HSE06 hybrid DFT predicts that the (110) surface plane of Pb4ZrTi3O12 (PZT 25/75) (#107) (outermost layer a half-occupied layer of O, subsurface Pb, from the bulk band edges) has an electron affinity of 2.49 eV.